First-principles data

hybrid DFT (HSE06) run on θ-Al2O3 in C2/m, vacancy of Al, charge 0, spin 3/2, on the Al site with 4 O at a mean 1.77 Å, about C2 symmetry, nucleus: Al with 6 O at 1.82 to 1.95 Å, part of the defect, 3.58 Å from the atom with the most spin (remark: the ground state is unsure; the isotropic part lacks core polarization) finished: ²⁷Al principal hyperfine constant A_ii (smallest in magnitude) = -7.67 MHz, intermediate-magnitude principal value of the ²⁷Al hyperfine tensor = -8.57 MHz, principal ²⁷Al hyperfine coupling of largest magnitude = -8.91 MHz